Calculated properties

Calculations on Ga substituting for Si (site 1 of 3) in SiO2 [C2] (1 in 8) with DFT-PBE yield a unit-cell parameter a of 7.741 angstrom, a lattice parameter b of 12.10 angstrom, a unit-cell parameter c of 4.971 angstrom, a mean dopant–neighbour distance over the 4 closest atoms of 1.844 angstrom and a per-atom volume change ΔV/V0 of 2.290 %.

With PET-OMAD-S (machine-learned potential), we obtain for Ta substituting for Zr in ZrNbF6 [Fm-3m] (1 in 4) a substitution energy E_sub of 3.71 eV.

Calculations on Mg2CeLa [Fm-3m, no. 225] with DFT-PBEsol yield a unit-cell parameter a of 7.697 angstrom, a calculated density of 4.772 g/cm^3, an average nearest-neighbor distance ⟨dNN⟩ of 3.333 angstrom and a shortest nearest-neighbor distance of 3.333 angstrom.

Experimentally, LiCoO2 (R-3m) has a work function of 4.36 eV (p-type). With DFT-PBE, we obtain for LiCoO2 (11-20) [P6_3mc, no. 186] (7.1 Å film) a work function φ of 4.47 eV.

Calculations on orthorhombic Ta3N5 with HSE06@PBE yield a computed E_gap of 2.40 eV.

With DFT (r2SCAN), we obtain for ordered Sn0.5Ge0.5Te (010) [Cm, no. 8] (8.6 Å film) an average nearest-neighbor distance ⟨dNN⟩ of 2.827 angstrom, a slab thickness between the outermost nuclei of 6.629 angstrom and a shortest nearest-neighbor distance of 2.752 angstrom.

Calculations on HfZrTi2O8 [I-4] with DFT-PBEsol yield a cell volume per atom of 10.5 Å³/atom.

With DFT (r2SCAN), we obtain for NbCo2Al (110) [P4/mmm, no. 123] (3.9 Å film) a surface energy of 2.32 J/m^2.

With PET-OMat-S (machine-learned potential), we obtain for CoNiCu (010) [Imm2, no. 44] (7.2 Å film) a surface energy of 2.18 J/m^2.

Calculations on the (001) surface of Pb2SeTe [P-1] (14.5 Å film) with DFT-PBEsol yield an electron affinity (EA) of 3.63 eV.

Calculations on a (10-11) surface slab of NaNbO3 (about 9 Å thick, with Se for the outermost O) with DFT-PBE yield an average nearest-neighbor distance ⟨dNN⟩ of 2.043 angstrom, a separation of the outermost nuclei along the surface normal of 9.862 angstrom and a nearest-neighbour distance from a substitution site to the rest of the slab of 2.404 angstrom.

Calculations on CoAlO3 (10-11) [R-3, no. 148] (7.9 Å film) with PET-OMAD-S (machine-learned potential) yield a surface energy of 2.60 J/m^2.